Calculated properties

| formula | system | functional | remark | result |
|---|---|---|---|---|
| 3C-SiC (F-43m) with V on 3.12% of the Si sites (1.5×10²¹ cm⁻³) | periodic array of neutral dopants, at the undoped r2SCAN lattice, site symmetry -42m, no spin-orbit coupling | HSE06 on r²SCAN geometries | not checked against measurements; another form is close in energy, and other methods may prefer it; other states lie between the host-like edges | calculated doping-induced change in the separation of the host-like conduction and valence band edges 0.105 eV; calculated E_LUMO − E_HOMO of the doped cell over the sampled k-points 1.757 eV |
| MgZnO2 (Pmc2₁) with 12.5% Si substitution for Mg (2.6×10²¹ cm⁻³) | periodically doped ordered alloy, neutral impurities, r2SCAN cell parameters from before doping, excluding SOC | r²SCAN | the same calculation in HSE06 missed its lab check | calculated doping-induced change in the separation of the host-like conduction and valence band edges -0.173 eV |